{"compound": "Pb2CdS3", "space_group": "Immm", "system": "+3% biaxial strain in the (001) plane", "method": "GGA-PBEsol", "volume [Å³ per atom]": 24.6}
{"compound": "Al5AgS8", "space_group": "F-43m", "method": "HSE06", "computed min. direct gap [eV]": 2.408}